First-principles data

[Boltzmann equation in r²SCAN] RhAsS [Pca21, no. 29], temperature: 300: κl,avg at T = 300 K (r²SCAN) = 28.4 W/m-K
[Boltzmann equation in r²SCAN] NaSbO3 [Fd-3m]: κl,avg at T = 300 K (r²SCAN) = 3.77 W/m-K
[Boltzmann equation in r²SCAN] β-BiNbO4, temperature: 300: κl,avg at T = 300 K (r²SCAN) = 1.82 W/m-K, κ_lat along the lowest-conductivity axis (T = 300 K, BTE, r²SCAN) = 1.64 W/m-K, ratio of largest to smallest principal lattice thermal conductivity at 300 K from the phonon Boltzmann equation at the r²SCAN level = 1.20, mean phonon Γ/ω (r2SCAN, 300 K) = 4.2 %, off-diagonal share of the lattice thermal conductivity at 300 K from r2SCAN Boltzmann transport = 33 %
[Boltzmann equation in r²SCAN] Ba4ZrO6 [R-3c], temperature: 300: κl,avg at T = 300 K (r²SCAN) = 2.04 W/m-K, κ_lat along the lowest-conductivity axis (T = 300 K, BTE, r²SCAN) = 1.75 W/m-K, ratio of largest to smallest principal lattice thermal conductivity at 300 K from the phonon Boltzmann equation at the r²SCAN level = 1.50, average phonon broadening relative to mode frequency at 300 K from the BTE with the r2SCAN functional = 3.3 %, off-diagonal share of the lattice thermal conductivity at 300 K from r2SCAN Boltzmann transport = 19 %